[r2SCAN-L] AlCuSeS [P4̄, no. 81] (remark: doubtful: it includes the strain energy of another functional's geometry): formation energy per atom = -0.8 eV atom⁻¹
[r2SCAN meta-GGA] CdZn₂Li₃Rb₃S₆ [F222, no. 22]: formation energy per atom = -1.3 eV atom⁻¹
[WC] Ta3NbRu4 [P4/mmm] (remark: doubtful: it includes the strain energy of another functional's geometry): formation energy per atom = -0.3 eV atom⁻¹
[MS-PBEl] Ir₃Rh₂CoSr₃Ge₆ [F222, no. 22] (remark: doubtful: it includes the strain energy of another functional's geometry): formation energy per atom = -0.7 eV atom⁻¹
[MACE-MPA-0 (machine-learned potential)] Hf₂N [P3̄m1, no. 164]: formation energy per atom = -1.3 eV atom⁻¹
[PET-OMat-S (machine-learned potential)] ReTaSi [P6̄2m, no. 189]: formation energy per atom = -0.5 eV atom⁻¹
[r2SCAN meta-GGA] Al₆Co₅Ir [Cmmm, no. 65]: formation energy per atom = -0.6 eV atom⁻¹
[r2SCAN+D3(BJ)-ATM] Ag₂GeTe₃ [Cmc2₁, no. 36]: formation energy per atom = -0.1 eV atom⁻¹
[DFT (PBEsol)] Hg₄Cd₂S₃Se₃ [Cm, no. 8]: formation energy per atom = -0.3 eV atom⁻¹
[HSE06 hybrid DFT] Nb₂CaSrO₆ [I4̄2m, no. 121] (remark: doubtful: it includes the strain energy of another functional's geometry): formation energy per atom = -2.8 eV atom⁻¹
[DFT (PBEsol)] CdLi₂Ge [Fm3̄m, no. 225]: formation energy per atom = -0.3 eV atom⁻¹
[r2SCAN meta-GGA] orthorhombic InAgS₂: formation energy per atom = -0.6 eV atom⁻¹
[PET-OMat-S (machine-learned potential)] GaFe₄W₃ [Pmmm, no. 47]: formation energy per atom = 0.1 eV atom⁻¹
[MACE-MPA-0 (machine-learned potential)] Cu₂LiSi [Fm3̄m, no. 225]: formation energy per atom = -0.2 eV atom⁻¹
[DFT (PBEsol)] Ta6CN5 [Amm2]: formation energy per atom = -1.2 eV atom⁻¹
[DFT-LDA] carlfriesite (CaTe₃O₈) (remark: doubtful: it includes the strain energy of another functional's geometry): formation energy per atom = -1.8 eV atom⁻¹
[PET-MAD-S 1.6 (machine-learned potential)] TaNbSi [Fmmm]: formation energy per atom = -0.6 eV atom⁻¹
[GAM] Ca8Mg3Zn3 [Amm2] (remark: doubtful: it includes the strain energy of another functional's geometry): formation energy per atom = 0.0 eV atom⁻¹
[DFT (PBEsol)] Zn₆Ir₃Mg₂ [C2/m, no. 12]: formation energy per atom = -0.2 eV atom⁻¹
[PET-MAD-S 1.6 (machine-learned potential)] W4Pt4AgAu3 [I4mm]: formation energy per atom = -0.1 eV atom⁻¹
[r2SCAN meta-GGA] Cu₈HgMgP₄ [C2/m, no. 12] (remark: doubtful: it includes the strain energy of another functional's geometry): formation energy per atom = -0.1 eV atom⁻¹
[HSE06 hybrid DFT] BiAuRb₂Cs₃Sb [R3m, no. 160]: formation energy per atom = -0.5 eV atom⁻¹
[HSE06 hybrid DFT] Al₅AsSb₄ [Imm2, no. 44]: formation energy per atom = -0.3 eV atom⁻¹
[r2SCAN+D3(BJ)] BiTeSe4 [P-1], sheet, 1 layer: formation energy per atom = 0.0 eV atom⁻¹